Computed values

VSn3SSe7 [Cm], sheet, 2-layer stack; rVV10; cleavage energy: 0.39 J/m2